1. GaAlAsBi in #26, constrained to the GaAlAsSb lattice: HSE calculated bandgap energy 0.38 eV
2. CaNbB4 in P6/mmm: r2SCAN-L mean atomic volume 10.4 Å^3/atom